At the HSE06 hybrid DFT level, a (001)-oriented slab of Ca4LaSe5 (~15 Å thick ({100} of the parent cubic lattice), outermost Ca replaced by Zn) (remark: doubtful) shows a work function of 5.13 eV.

At the GGA-PBEsol level, a (11-20)-oriented hexagonal Co3Zn surface (space group P-6m2, No. 187) (slab thickness = 6.3 Å) shows a work function of 4.40 eV.

According to r2SCAN meta-GGA, a (100)-oriented orthorhombic Pt2Cu5Ge surface (space group Pbam, No. 55) (slab thickness = 10.5 Å) has a work function of 4.67 eV.

According to DFT-LDA, the (100) surface of Ag4Al3 (space group Immm) (6.1 Å film) has a work function of 4.42 eV.

At the r2SCAN meta-GGA level, a (100)-oriented tetragonal SrZnIn2Sn surface (space group I4mm, No. 107) (slab thickness = 9.5 Å) shows a work function of 3.94 eV.

According to GGA-PBEsol, a (100)-oriented slab of CuNb2O6 (around 11 Å in thickness, indices relative to the ordered structure's axes) (remark: not the ground state; doubtful: the run may have ended in a false, metastable or unconverged electronic or spin state) has a work function of 5.77 eV.

At the GGA-PBEsol level, a (110) film of MgYAuAg (about 7 Å thick, with Cu for the outermost Ag) shows a work function of 3.29 eV.

At the DFT-LDA level, a (001)-oriented cubic CeO surface (space group Fm-3m, No. 225) (slab thickness = 14.8 Å) shows a work function of 1.42 eV.

According to r2SCAN meta-GGA, a (110)-oriented tetragonal Ti2TaSn surface (space group P4/mmm, No. 123) (slab thickness = 9.6 Å) has a work function of 4.52 eV.

According to GGA-PBEsol, the (110) surface of V5Mo4 (space group I4/mmm) (19.3 Å film) has a work function of 4.77 eV.

At the GGA-PBEsol level, a (0001)-oriented trigonal IrRhPd surface (space group P-3m1, No. 164) (slab thickness = 13.3 Å) shows a work function of 5.19 eV.

At the HSE06 hybrid DFT level, a (10-10)-oriented hexagonal Ta2IrAl3 surface (space group P63/mmc, No. 194) (slab thickness = 13.3 Å) shows a work function of 4.03 eV.

According to HSE06 hybrid DFT, a (110) film of Ba2MgAu (about 8 Å thick (on the ordered crystal's own axes)) has a work function of 2.40 eV.

According to GGA-PBEsol, the (0001) surface of PdAg3 (space group P63/mmc) (11.6 Å film) has a work function of 4.78 eV.

At the GGA-PBEsol level, a (100)-oriented slab of Ta6Ru5Rh (thickness ≈ 12 Å, indexed as {110} in the underlying tetragonal cell, Fe substituted for the outermost Ru) shows a work function of 4.38 eV.

According to WC, a (100)-oriented monoclinic CoNiInSb surface (space group P21, No. 4) (slab thickness = 4.9 Å) has a work function of 4.31 eV.

At the GGA-PBEsol level, the (001) surface of FeCo4Ni4 (space group I4/mmm) (5.2 Å film) shows a work function of 4.92 eV.

At the DFT-LDA level, the (100) surface of Rb3O4F (space group I4/mmm) (8.1 Å film) shows a work function of 3.72 eV.

At the HSE06 hybrid DFT level, a (10-10)-oriented trigonal MgSc3In2 surface (space group P-3m1, No. 164) (slab thickness = 8.6 Å) shows a work function of 3.65 eV.

At the r2SCAN+rVV10 level, a neutral Te antisite on the Sb site (Te_Sb) (site 3 of 3) in a sheet of ScSbSe2Te (cell size N_atoms = 30) (remark: doubtful) shows a work function of 4.42 eV.

At the r2SCAN+D3(BJ)-ATM level, a (101)-oriented tetragonal Cu2O surface (space group P43212, No. 96) (slab thickness = 3.5 Å) shows a work function of 4.92 eV. In experiments on Cu2O (cuprite, Pn-3m), the work function is 5 eV (approximate).

According to GGA-PBEsol, a (11-20)-oriented rhombohedral SrNi2Ge surface (space group R-3m, No. 166) (slab thickness = 4.1 Å) has a work function of 3.53 eV.

At the GGA-PBEsol level, the (101) surface of Ti3TaMn2 (space group P4/mmm) (11.3 Å film) shows a work function of 3.83 eV.

At the GGA-PBEsol level, a (100)-oriented monoclinic Pd2AuAg2In2 surface (space group C2/m, No. 12) (slab thickness = 4.6 Å) shows a work function of 4.27 eV.